Computed values

| Compound | Case | Method | Remark | net Bader charge of the adsorbate [e] | ΔΦ_ads [eV] | Highest harmonic vibrational frequency of the adsorbate [cm-1] |
|---|---|---|---|---|---|---|
| CH3O adsorbed on Ru(10-15) already carrying 5.9 C2H5 adsorbates per square nanometre | cell cross-section 1.35 nm^2 | rev-vdW-DF2 | the layer rearranges into a higher form than its reference, and a lower one may exist; the layer has a lower arrangement that the search missed; the search may have missed a lower arrangement of the layer | -0.51 | -0.07 | 2964 |